We ran r2SCAN on Ni₆Pt₅ (P1, No. 1) and found that its bulk modulus is 216 GPa.
We ran r2SCAN on Ba₃B₁₂O₂ (I4/mmm, No. 139) and found that its bulk modulus is 123 GPa.
We ran r2SCAN on Ni₃AlH (Pm3̄m, No. 221) and found that its bulk modulus is 206 GPa.
We ran r2SCAN+U on Fe₂W₃O₁₂ (Pc, No. 7) and found that its bulk modulus is 27 GPa.
We ran r2SCAN on Ca₂Nd₂Cu₃O₈ (I4/mmm, No. 139) and found that its bulk modulus is 146 GPa.
We ran r2SCAN+rVV10 on lithium indium ditelluride (Pna2₁, No. 33) and found that its bulk modulus is 27 GPa.
We ran r2SCAN+rVV10 on KAg3Se2 (C2/m) and found that its bulk modulus is 38 GPa.
When Mg₃FeRu₃Sb₂TeO₂₀ (Cmm2, No. 35) is calculated with r2SCAN, the bulk modulus is 172 GPa.
We ran r2SCAN+U on Mg₄CdZnNiO₇ (R3m, No. 160) and found that its bulk modulus is 172 GPa.
When Ti₄FeC₃ (Pmma, No. 51) is calculated with r2SCAN, the bulk modulus is 162 GPa.
We ran r2SCAN on VMo₂GaB₄ (Pmmm, No. 47) and found that its bulk modulus is 260 GPa.
When TaBeB (P4₂mc, No. 105) is calculated with r2SCAN, the bulk modulus is 255 GPa.
We ran r2SCAN+rVV10 on NaBaB₁₁C (Imm2, No. 44) and found that its bulk modulus is 154 GPa.
When LuOF (P21/c) is calculated with r2SCAN, the bulk modulus is 143 GPa.
We ran r2SCAN on TaFe₂C (I4/mmm, No. 139) and found that its bulk modulus is 225 GPa.
When Li2MgTi3Sb2Te3 (R3m) is calculated with r2SCAN, the bulk modulus is 54 GPa.